DFT results

- gaseous c-C4H2F4, name: 3,3,4,4-tetrafluorocyclobutene: ωB97X-D3(BJ) net charge on each CH group from Hirshfeld population analysis 0.04 e, Hirshfeld charge on each C atom that bears no H 0.12 e, charge on each fluorine atom by Hirshfeld partitioning -0.08 e